We ran r2SCAN on VIrK$_2$O$_6$ (space group Fm$\bar{3}$m, cubic) and found that its V/N is 11.3 A^3/atom.
We ran r2SCAN on Al$_6$PtPd$_2$ (space group Immm, orthorhombic) and found that its V/N is 17.1 A^3/atom.
We ran r2SCAN on GaPt$_2$ (space group I4/mmm, tetragonal) and found that its ΔH$_f$ is -0.50 eV per atom.
We ran r2SCAN with the coupling to phonons on Zr4N3H (space group R3m) and found that its r2SCAN Sommerfeld coefficient is 5.48 mJ/(mol K²).
We ran r2SCAN on ordered Hf$_{0.5}$Zr$_{0.5}$N (space group P6$_3$/mmc, hexagonal) (spin-restricted) and found that its theoretical density is 10.40 g/cm^3, its energy of cohesion is 7.38 eV per atom and its density of states at the Fermi level is 0.061 per eV per atom.
When Ti$_3$Ni$_5$O$_{12}$ (space group R3, rhombohedral) is calculated with r2SCANh, the computed band-gap energy is 1.81 eV.
We ran optB86b-vdW on WNbO$_4$F$_2$ (space group P4/mmm, tetragonal) and found that its ΔH$_f$ is -2.56 eV per atom.
We ran r2SCAN on TiMgCu$_2$S$_4$ (space group I$\bar{4}$, tetragonal) and found that its computed smallest direct gap is 1.44 eV.